crystal & case & method & remark & ⁶⁷Zn quadrupolar coupling constant C_Q [MHz] & EFG tensor asymmetry \\
\hline
am-InGaZnO4 & Zn atom (bonded to 5 O at 1.96 to 2.44 Å), undefected host, quenched structure no. 3 & r2SCAN meta-GGA & such values missed their lab check; a learned potential made the glass; the sign means little, as η is near 1 & -25.8 & 0.91 \\